Simulation summary

Compound  System  Theory  Remark  net magnetic moment (spin only) in charge state +2 [μ_B]
single oxygen vacancy with 2 extra H near the amorphous SiO2/amorphous InGaZnO4 heterointerface (model 2)  z = 5.7 Å into amorphous SiO2, with z = 0 at interface 1  HSE06 hybrid DFT  one site in one model; the passivant doesn't stay bonded at the defect  0.00